Calculated properties

When Nb on Mg's site in MgO (space group Fm-3m) (charge +2, spin 1/2, about D4h symmetry, nucleus: Nb with 6 O at 2.00 to 2.09 Å, part of the defect and with the most spin) is calculated with DFT-HSE06 (remark: not checked against measurements), the nuclear quadrupole coupling constant for niobium-93 is -33.2 MHz and the nuclear quadrupole coupling asymmetry η is 0.00.
We ran r2SCAN on r2SCAN+rVV10 geometries on a surface Ga atom (bonded to 3 O, and to C of the adsorbate; 0.3 Å above the adsorbate-free surface's top heavy atom) beside reacted AlMe2(OiPr) (split into C4H10AlO (on Ga and O) and CH3 (on Ga)) on bare (010) face of beta-Ga$_{2}$O$_{3}$ (surface concentration Γ = 0.73 nm⁻²) (remark: the surface is metastable, as it has a lower form; other products may be lower) and found that its Ga Bader charge (ground state) is 1.67 e and its Bader charge of Ga with the core hole (hole charge included) is 2.02 e.
When an O atom (bonded to 1 In and 2 Ga at 1.85 to 2.14 Å) in non-crystalline In-Ga oxide of metal composition In:Ga = 1:2 (non-defective cell, melt-quench realization 3) is calculated with HSE06 on r2SCAN geometries (remark: such values missed their lab check; a learned potential made the glass), the oxygen-17 quadrupolar coupling C_Q is 4.50 MHz.
When a surface Al atom (bonded to 3 N, and to C of the adsorbate; 0.1 Å above the adsorbate-free surface's top heavy atom) beside the adsorbed product of the step ZnEt2 → ZnEt* + Et* on bare AlN(10-10) (coverage 1.08 per nm²) is calculated with r2SCAN ΔSCF on r2SCAN+rVV10 geometries (remark: its lab check passed, but had no case like this; the product may have lower forms), the Al 2p3/2 CLS relative to the substrate component is 0.00 eV, the Al 2p3/2 CLS in the initial-state approximation, relative to the substrate peak is -0.10 eV and the Al 2p3/2 final-state shift vs. the substrate line is 0.10 eV.
When the reaction SiH2Cl* → SiHCl* + H* (decomposition of an adsorbed fragment; the group's H moves to a surface Ge atom that is three or more bonds from its site, and its Si atom bonds to a surface Ge atom that is two bonds from its site) at the two atoms of one dimer (Ge-SiH2Cl and Ge-Cl) on otherwise clean Ge(001)-2×1 (2.56 nm² cell) is calculated with RPBE//r2SCAN+rVV10 (remark: r2SCAN+rVV10 missed its lab check on barriers; a higher saddle may lie on the way; a state with two lone dangling bonds may have a lower, spin-polarized form; other bonds change too; the reference surface relaxed to a lower form), the activation energy barrier (E$_{a}$) is 1.28 eV and the E$_{a}$,rev is 0.65 eV.
When the band of the torsion of OH bonded to Si (one mode per cell) at the reacting site before the step Hf-O-H* + InMe3 → Hf-O-InMe2* + CH4 (earlier: HfCl4 binds at O-H and loses Cl as HCl, then H2O replaces the grafted group's Cl with OH, releasing HCl (three times)) on α-cristobalite SiO2(101) with 4.9 single silanols per nm² (1.6 nm² cell) is calculated with DFT-PBEsol (remark: such values missed their lab check in r2SCAN+rVV10), the harmonic vibrational frequency is 870 cm⁻¹.
We ran DFT-r2SCAN on the hafnium-nitrogen pair ($\mathrm{Hf_{Zr}}$–$\mathrm{N_{O}}$) in monoclinic ZrO$_{2}$ (space group P2$_{1}$/c) (charge +2, at a 3-fold site of O, C1 symmetry, local vibrational mode: the only one, mainly a stretch of O-N) (remark: its lab check passed, but had no case like this) and found that its harmonic frequency is 991 cm⁻¹, its localised-mode wavenumber in the harmonic approximation for ¹⁵N rather than ¹⁴N on the defect's N site is 973 cm⁻¹ and its ω$_{harm}$ (¹⁶O→¹⁸O, one O at 1.39 Å from defect N) is 967 cm⁻¹.
We ran PBEsol (partly with r2SCAN force constants) + T-matrix on a tungsten interstitial in zinc-blende GeSi (ordered model, charge q = 0) (remark: not checked against measurements; from a small supercell, whose images affect the defect strongly; the real, disordered material conducts heat much less well; the force constants are rough) and found that its lowest resonance frequency in phonon scattering from the phase shifts, including broad resonances is 4.2 THz.
We ran LC-ωPBE-D3(BJ)/SMD//B3LYP-D4 with no outer waters and a literature proton hydration energy on the aqueous half-reaction [As(HPO4)(OH)4]⁻ + 2 e⁻ ⇌ [AsO(PO4)(OH)]³⁻ + 2 H2O (ligand, in any protonation state: phosphate) (remark: the same calculation in ωB97M-V/SMD missed its lab check; the method's mean absolute error on like measurements is 0.44 V) and found that its E° vs SHE is -0.31 V.
We ran ωB97X-D3(BJ) on gaseous AlMe2(hmds)⁺ (doublet, cation of: (bis(trimethylsilyl)amido)dimethylaluminium) and found that its zero point energy (ZPE) is 8.206 eV.
When the reaction RhF6(g) + 3 chd(g) → Rh(s) + 3 C6H6(g) + 6 HF(g) (chd: 1,3-cyclohexadiene) is calculated with CCSD(T) with measured sublimation enthalpies, the enthalpy of reaction at 298 K is -11.39 eV.
When HCHO* → CH$_{2}$* + O* on Ru(0001) precovered with 11.8 F/nm² (1.02 nm² of surface per periodic cell) is calculated with harmonic transition-state theory on r2SCAN+rVV10//rev-vdW-DF2 (remark: the same calculation in rev-vdW-DF2 missed its lab check on clean surfaces' barriers; the barrier may be far too high, as the path may not begin at the reactant's lowest pose), the log10 of the forward rate constant in s⁻¹ at 200 °C is -9.8, the log10 of the forward rate constant in s⁻¹ at 300 °C is -6.0, the log10 of the forward rate constant in s⁻¹ at 400 °C is -3.3, the log₁₀(k_−1/s⁻¹), reverse step, per site with θ = 1 for each reacting adsorbate, T = 300 °C is -0.8 and the log₁₀ of the reaction probability per gas-surface collision at 300 °C, without blocking by the layer is -12.0.
We ran LAK on r2SCAN geometries on non-crystalline In-Ga oxide of metal composition In:Ga = 1:1 (undefected) (remark: such values missed their lab check; a learned potential made the glass) and found that its average magnitude of the ⁷¹Ga quadrupole coupling constant C_Q, maximum of 8 quenched samples is 17.7 MHz and its 1σ quench-to-quench scatter of the mean absolute C_Q of ⁷¹Ga (8 quenched samples) is 0.9 MHz.
When the reaction Si-Si + HCl → Si-Cl + H-Si of one molecule with one Si-Si bond in hydrogenated amorphous silicon, with 10% H (modelled as H12Si108) (at one 2.29 Å bond picked as typical, with the attacked Si bonded to 1 H and 3 Si, and the leaving Si to 4 Si at angles of 103°, 113° and 123° to the bond) is calculated with r2SCAN+rVV10 (remark: a learned potential made the glass; some cells of the glass have a lower form), the zero-point contribution to the precursor-state energy (referenced to the gas-phase molecule and pristine glass) is 0.05 eV.
We ran r2SCAN+rVV10 on polar orthorhombic Hf$_{0.5}$Zr$_{0.5}$O$_{2}$ (space group Pca2_1) with 6.25% of the cations replaced by Y and 6.25% by Ta (film orientation (001), biaxial strain 0%, one Hf$_{14}$Zr$_{14}$Y$_{2}$Ta$_{2}$O$_{64}$ SQS, switching path: uniform, via Pbcm, oxygen through the cation planes) (remark: this method missed its lab check; real films switch at far lower fields) and found that its forward-switching intrinsic E$_{c}$, from the steepest gradient of the energy–polarization path is 15.9 MV/cm and its backward-switching intrinsic E$_{c}$, from the steepest gradient of the energy–polarization path is 16.0 MV/cm.
When gold at the tin position in rutile SnO$_{2}$ (space group P4$_{2}$/mnm) (total magnetization (μB): 0 for q = +1, 1 for q = 0) is calculated with DFT-HSE06 (remark: such energies were too low in their lab check), the E$_{abs}$ for electron photoemission to the conduction band from q = 0 (vertical) is 2.12 eV and the vertical optical emission energy, defect to valence band, charge 0 before capture is 0.74 eV.
When technetium at the indium position in bixbyite In$_{2}$O$_{3}$ (charge +2, spin 1, on the In site with 6 O at a mean 2.19 Å, about C2 symmetry, nucleus: In with 6 O at 2.12 to 2.31 Å, 3.38 Å from the atom with the most spin, mean of 2 alike) is calculated with DD-PBE0 on HSE06 geometries (remark: the isotropic part lacks core polarization), the isotropic hyperfine coupling constant a$_{iso}$ for ¹¹⁵In is 65.9 MHz and the axial component of the ¹¹⁵In hyperfine tensor, (A∥ − a$_{iso}$)/2 is 2.83 MHz.
We ran HSE06 + transition-state theory with a kT/h prefactor on a C dangling bond back-bonded to three Si atoms near the interface of SiO$_{2}$ on the polar (0001) and (000-1) faces of 4H-SiC (0.8 Å into the 4H-SiC from interface 2, the C face, (000-1), of 4H-SiC against SiO2, total charge +1, reaction: among the atoms of C-H + H on an anion, a step that breaks O-H and forms C-H) (remark: one path at one site in one model; a more direct path may be much lower; this method missed its lab check) and found that its base-10 logarithm of the reverse rate constant (s⁻¹) including zero-point energy at 125 °C is 8.4 and its base-10 logarithm of the reverse rate constant (s⁻¹) including zero-point energy at 400 °C is 10.5.
We ran r2SCAN ΔSCF on a Mo atom (bonded to 1 O at 2.10 Å, 1 C at 2.28 Å and 8 Mo at 2.61 to 3.26 Å; bonded to the added C; in the electrode's outer plane) at C on O's site (0.9 Å outside the electrode's outer plane) in a stack of amorphous Al$_{2}$O$_{3}$ sandwiched between Mo(110) electrodes with 6.2 additional O atoms/nm² (remark: atoms' shifts narrowly missed their lab check; one small model of the interface; the stack has a lower, rebuilt form; includes a wider rearrangement of the stack; atoms move off their sites) and found that its Mo 3d CLS vs. the same atom with the defect absent is -0.39 eV.
We ran r2SCAN+rVV10 on Ni_6 cluster on the clean TiC(100) surface (prior to any reaction with the substrate) (remark: this method missed its lab check) and found that its heaped or upright minus flat-lying energy difference is 0.31 eV.
When Sb_2/ML-MoSe$_{2}$ (ML = monolayer) (prior to any reaction with the substrate) is calculated with HSE06+D3(BJ)//r2SCAN+rVV10 (remark: the same calculation in r2SCAN+rVV10 missed its lab check), the heaped or upright minus flat-lying energy difference is 0.18 eV.
We ran DD-PBE0 on HSE06 geometries on the carbon-vacancy pair ($\mathrm{C_{B}}$–$\mathrm{V_{N}}$) in h-BN (space group P6$_{3}$/mmc) (at the measured lattice, charge -1, spin 1/2, about C1 symmetry, nucleus: C with 2 B at 1.55 to 1.71 Å and 1 N at 1.60 Å, part of the defect and with the most spin) (remark: this charge is never the stable one) and found that its A$_{iso}$(¹³C) is 79.4 MHz, its ¹³C anisotropic hyperfine parameter b (A∥ = a + 2b) is 59.0 MHz and its atomic spin population (Voronoi partitioning) is 0.632 electrons.
When the aqueous cleavage of the Ge-O bond of GeH3-OH by acid hydrolysis with H3O⁺ (3 further explicit waters, etchant at 1 mol/L, associative path) is calculated with ωB97M-V/SMD//B3LYP-D4 (remark: this method missed its lab check), the ΔE‡_elec(gas) contribution to ΔG‡ (25 °C) is -38.0 kJ mol⁻¹, the continuum solvation contribution to the Gibbs energy of activation at 25 °C is 22.8 kJ mol⁻¹, the ΔZPVE term in ΔG‡ (25 °C) is 2.9 kJ mol⁻¹, the thermal enthalpy contribution to the Gibbs free energy of activation at 25 °C is -1.7 kJ mol⁻¹ and the −TΔ‡S (25 °C) is 48.2 kJ mol⁻¹.
We ran TASK on r2SCAN geometries on Zn-site-doped ZnO (P63mc, [Hf]/([Hf]+[Zn]) = 6.25%, N_Hf = 2.6×10²¹ cm⁻³) (periodic impurity array (q = 0), undoped r2SCAN latt. params., site sym. 3m, w/o SOC) (remark: the same calculation in HSE06 missed its lab check; another form is close in energy, and other methods may prefer it) and found that its band-filling shift of the absorption edge for as many electrons in the rigid bands of the dopant-free host is 2.733 eV, its electron effective mass from the plasma frequency (undoped host, rigid bands, same n) is 0.668 m₀ and its bare plasma frequency ω$_{p}$ of the pristine host under rigid-band n-type doping to the same carrier density is 3.31 eV.